Computed values

Task: estimate the HSE06@PBE result for rhombohedral Ga1 P1 S1 Zn1 [R3m, #160].
Answer: computed smallest direct gap 2.784 eV

Q: What does HSE06@PBE give for Ba3PbTa2O9 [P-3m1]?
A: The computed smallest direct gap is 3.853 eV.